* aluminum chromium oxide AlCrO3 [No. 148], temperature: 300: Boltzmann equation in PET-OMat, on a structure that the potential relaxed and DFT didn't proportion of lattice thermal conductivity due to interband phonon tunnelling at 300 K (Boltzmann transport, machine-learned interatomic potential) 1.49 %, relative weight of the four-phonon channel in the scattering of phonons that carry heat, from MLIP-based Boltzmann transport at 300 K 2.6 %, MLIP-BTE mean free path Λ_50 at 50% thermal conductivity accumulation at 300 K 58.2 nm, BTE-calculated a-axis lattice thermal conductivity κ_L at T = 300 K using a machine learning potential (MLP) 26.49 W/(m K), lattice contribution to the thermal conductivity along b at 300 K (Boltzmann transport, ML interatomic potential) 26.49 W/(m K), phonon thermal conductivity along the c axis at 300 K from the BTE with an ML potential 28.41 W/(m K)
* NaSbO2 [C2/c]: r2SCAN calculated energy gap 1.8 eV
* intermetallic TiTaRe2 [No. 166], (11-23) face: r2SCAN workfunction 4.2 eV
* Cu24MgAl7S32 [P-43m], wavelength: 555, thickness: 200: r2SCAN minimum plasma energy over polarizations 2.77 eV, ratio of the two largest principal plasma energies (smaller/larger) 1, LSPR quality factor −ε′/ε″ (λ = 555 nm) 0.00, width of the photon-energy interval showing hyperbolic behaviour 0.00 eV, reflectance difference between polarizations at 555 nm 0 points
* hafnium selenide HfSe [No. 129]: r2SCAN+D4 B_0 73 GPa
* FePt2SbO8 [P2], (110) surface: r2SCAN+U (remark: may be polar) surface formation energy 1.5 J/m2
* NaLaMn2As2O [No. 129]: r2SCAN V/N 20 Å³/atom
* Ti3TaO8 [P-4m2], (201) surface: r2SCAN surface formation energy 1.0 J/m2